Calculated properties

We ran RPBE//r2SCAN+rVV10 on the removal of one surface atom as CH2(g) on initially bare diamond(100), with symmetric dimers (2×1), after adsorbing 19.8 H per nm² (1.01 nm² cell) (remark: not checked against measurements; a rebuilt layer, which a real surface needn't reach; an upper bound; r2SCAN+rVV10's magnetism here may be an artefact) and found that its removal energy (at the easiest site found, with any ligands taken from the surface) is 5.06 eV. We ran HSE06//r2SCAN+rVV10 on the removal of one surface atom as SiCl4(g) on structurally rearranged amorphous SiO₂ carrying free OH groups after adsorbing 5.5 HCl molecules per square nanometer (periodic surface cell, 1.45 nm² in area) (remark: not checked against measurements; a rebuilt layer, which a real surface needn't reach; an upper bound; one patch of a glass that a learned potential made) and found that its removal energy (at the easiest site found, with any ligands taken from the surface) is 0.89 eV.